Computed values

We ran DFT (r2SCAN) on InGaAl2N4 [R3m] (-2.4% biaxial strain in the (0001) plane) and found that its V/N is 11.5 Å³ per atom.

When CdI2-type silicon(IV) sulfide is calculated with r2SCAN+D3(BJ), the calculated lowest direct bandgap is 2.347 eV.

When Ba3InO4F [I4/mcm] is calculated with HSE06+BSE, the refractive index at 589 nm including excitonic effects is 2.048.

We ran optB88-vdW on HfIrGe [P-6m2] (remark: without LO-TO splitting) and found that its ω_max(Γ) is 233 cm^-1.

We ran SevenNet-0 (machine-learned potential) on HfPdAgAl [F-43m] (at 20 GPa) and found that its minimum optical phonon frequency ω_min at the Γ point (imaginary modes negative) is 129.0 cm^-1.

When InAsS3Se [P1] is calculated with DFT (r2SCAN), the electron effective mass is 0.84 m_0.

We ran BLYP+D3 on Cs4H4TeS3 [Cm] and found that its calculated lowest direct bandgap is 1.278 eV.

We ran BEEF-vdW on AgO2F6 [P-1] (at 1 GPa) and found that its total magnetic moment per atom is 0.11 μ_B/atom.

When YInGe2O7 [C2] is calculated with DFT (PBEsol), the V/N is 13.4 Å³ per atom.

When CdTe [Cm] is calculated with DFT (r2SCAN), the largest normal-mode wavenumber at the simulation cell's Brillouin-zone center is 150.1 cm^-1.

We ran SCAN+rVV10 on Hf4AlSnC2 [P-6m2] and found that its average DOS within approximately ±0.2 eV of the Fermi level is 0.294 states/eV per atom.

We ran r2SCAN+D3(BJ)-ATM on ZnHf4InC2 [P-6m2] and found that its formation energy per atom is -0.74 eV/atom.

When HfIrRh2 [P4/mmm] is calculated with vdW-DF3-opt2, the formation energy per atom is -0.79 eV/atom.

When Fr2ZnF5 [P4/mmm] (+1% uniaxial strain along [110]) is calculated with DFT (r2SCAN), the a-axis lattice constant is 6.611 angstrom, the lattice constant c is 4.171 angstrom, the density ρ is 5.524 g cm⁻³, the average distance from each atom to its closest neighbor is 2.234 angstrom, the shortest Fr–neighbor distance in the first coordination shell is 3.155 angstrom and the maximum first-shell bond length around francium is 3.305 angstrom.

We ran MACE-MPA-0 (machine-learned potential) on BaCaIr2Ge6 [Amm2] (at 9 GPa) and found that its V/N is 19.3 Å³ per atom.

We ran DFT (LDA) on NiSi2P3 [Imm2] (+3% uniaxial strain along [100]) and found that its V/N is 16.8 Å³ per atom.

We ran PET-MAD-S 1.6 (machine-learned potential) on Sr2SnGaSi [Pm] (remark: without LO-TO splitting) and found that its ω_max(Γ) is 346 cm^-1.

We ran rVV10 on PbP [R3m] and found that its V/N is 29.7 Å³ per atom.

When antiperovskite Sc3InN [Pm-3m] is calculated with hybrid DFT (HSE06), the formation energy per atom is -1.23 eV/atom.

We ran DFT (LDA) on TiTaCo2Ge2 [P4mm] and found that its average DOS within approximately ±0.2 eV of the Fermi level is 0.546 states/eV per atom.

When Hf3Te2 [I4/mmm] is calculated with HSEsol, the average DOS within approximately ±0.2 eV of the Fermi level is 0.305 states/eV per atom.

We ran DFT (PBEsol) on GdSnO [C2/m] and found that its total magnetic moment per atom is 0.00 μ_B/atom.

We ran DFT (PBEsol) on TaW5Rh2 [P-4m2] and found that its average DOS within approximately ±0.2 eV of the Fermi level is 1.099 states/eV per atom, its isotropic shear modulus μ (Hill approximation) is 123.8 GPa, its Hill-averaged Young's modulus is 326.3 GPa, its elastic stiffness c11 is 591.4 GPa, its elastic stiffness c12 is 161.5 GPa and its elastic stiffness c13 is 158.8 GPa.

We ran DFT (PBEsol) on V5Mo [P-3m1] (+2.4% biaxial strain in the (0001) plane) and found that its calculated band gap is 0.00 eV.